Calculated properties

r²SCAN gives YScGa4N6 in Cm (+1.6% biaxial strain parallel to (100), zero out-of-plane strain) a hole mass (harmonic mean over directions) of 1.371 m_e, an energy relative to the unstrained cell of 6.971 meV/atom and a mean in-plane stress, positive in tension of 5.530 GPa.
rSCAN predicts that BaPbHfZrO6 in Pmmm (under uniaxial strain of +2% in the [010] direction) (remark: doubtful) has a hole mass (harmonic mean over directions) of 1.540 m_e.
PBEsol gives Ga5Al3N8 in Cm (under uniaxial strain of -1.5% in the [001] direction) a hole mass (harmonic mean over directions) of 0.688 m_e, an energy relative to the unstrained cell of 2.352 meV/atom and a uniaxial stress, positive in tension of -4.447 GPa.
PBEsol gives Sn3SiC4 in P-43m ((001) in-plane biaxial strain of -0.5%) a hole mass (harmonic mean over directions) of 0.495 m_e, an energy relative to the unstrained cell of 0.615 meV/atom and a mean in-plane stress, positive in tension of -1.299 GPa.
Experimentally, HFeO2 (α (goethite), Pnma) at ambient pressure has an ordered moment of 4 μB (for Fe). PBEsol gives HFeO2 in P-1 (at 4 GPa) a hole mass (harmonic mean over directions) of 1.084 m_e and a largest spin moment on one atom of 3.586 μB.
PBE gives Cs2Pb2Br3I3 in Pmmm (at 0.5 GPa) a hole mass (harmonic mean over directions) of 0.108 m_e.
PBE gives CsPbIClBr in Pmmm (sheared by +4.5% between the [010] and [100] axes) a hole mass (harmonic mean over directions) of 0.185 m_e, an energy relative to the unstrained cell of 1.730 meV/atom and a shear stress of 0.277 GPa.
revPBE+D3(BJ) predicts that B2Al3P2As3 in Imm2 has a hole mass (harmonic mean over directions) of 0.292 m_e.
r²SCAN predicts that Ta2O5 in Cm (+3% shear strain between [100] and [010]) (remark: doubtful) has a hole mass (harmonic mean over directions) of 2.278 m_e.
GFN1-xTB (tight binding) predicts that W3MoS8 in Imm2 (sheared by +1.5% between the [100] and [010] axes) has a hole mass (harmonic mean over directions) of 1.014 m_e.
PBE+D3(BJ) predicts that CuBiSCl2 in Cmcm (+2% uniaxial strain along [100], other dimensions held) (remark: doubtful) has a hole mass (harmonic mean over directions) of 1.178 m_e.
PBE predicts that CaCd2P2 in P-3m1 (at 6 GPa) has a hole mass (harmonic mean over directions) of 0.195 m_e.
PBE gives KLaHf2O6 in Amm2 a hole mass (harmonic mean over directions) of 1.387 m_e.
PBE+D3(BJ) gives a sheet of GaTe a hole mass (harmonic mean over directions) of 2.155 m_e.
r²SCAN gives niobium pentoxide (Nb2O5) in Cmmm (under uniaxial strain of -1% in the [001] direction) a hole mass (harmonic mean over directions) of 1.941 m_e, an energy relative to the unstrained cell of 2.796 meV/atom and a uniaxial stress, positive in tension of -6.450 GPa.
RPBE predicts that Cs2PdBr4 in P4/mmm (remark: doubtful) has a hole mass (harmonic mean over directions) of 6.067 m_e.